Calculated properties

Crystal & Symmetry & Method & Remark & Calculated widest gap near the Fermi level [eV] & Calculated gap between filled and empty levels [eV] \\
\hline
Al6NAsSb4 & C2, monoclinic & PBE0 & doubtful & 0.981 & 0.981 \\
ordered Mg0.5Cd0.5S0.5Te0.5 & I212121, orthorhombic & HSE06 & - & 2.076 & 2.076 \\